Simulation summary

Within PBEsol on HSE06 geometries, a defect pair of C-site Cl and C-site P in 4H-SiC (4H polytype, charge -1, spin 1/2, on the hexagonal site of C and the quasi-cubic site of C, about C1 symmetry, nucleus: C with 4 Si at 1.86 to 1.89 Å, 4.42 Å from the atom with the most spin) (remark: probably depends on the cell's size) is found to have an isotropic ¹³C hyperfine coupling constant of 21.7 MHz, a b(¹³C) (where A∥ = a + 2b) of 0.56 MHz and a net unpaired spin inside the atomic Voronoi polyhedron of 0.009 electrons.

Within PBEsol on HSE06 geometries, Au on a lattice site in cubic diamond (C) (charge -2, spin 1/2, about Cs symmetry, nucleus: C with 4 C at 1.52 to 1.55 Å, 2.32 Å from the atom with the most spin, mean of 2 alike) is found to have an isotropic ¹³C hyperfine coupling constant of 32.5 MHz, a b(¹³C) (where A∥ = a + 2b) of 2.83 MHz and a net unpaired spin inside the atomic Voronoi polyhedron of 0.025 electrons.